Simulation summary

O vacancy with added N near the amorphous HfO$_2$/amorphous In$_3$GaZn$_2$O$_8$ interface, 2.9 Å from interface 1 on the amorphous In$_3$GaZn$_2$O$_8$ side / DFT (r2SCAN) (remark: one site in one model; shallow levels aren't counted; includes a wider rearrangement of the stack; its depth differs with its charge) / stable charge with the Fermi level at the VBM of amorphous In3GaZn2O8: 4 e / stable charge with the Fermi level at the CBM of amorphous In3GaZn2O8: -1 e